First-principles data

## Nb<sub>4</sub>N<sub>3</sub> (space group I4/mmm, #139), Cl at a vacancy trap on the Nb sublattice, the lowest of the inequivalent Nb sites, Cl next to 5 Nb and 8 N
DFT-r2SCAN results
lowest of the three local vibrational mode energies of Cl (host atoms fixed): 21 meV
intermediate ħω of the three localized Cl modes in a rigid host lattice: 40 meV
highest vibrational mode energy ħω of Cl (host atoms fixed): 40 meV